Task: estimate the PBEsol result for chalcopyrite ZnSiSb2 (remark: doubtful).
Answer: static dielectric constant 18.0

Q: What does r2SCAN give for Sn2Pb9Si in P3m1, #156?
A: The K0 is 33 GPa.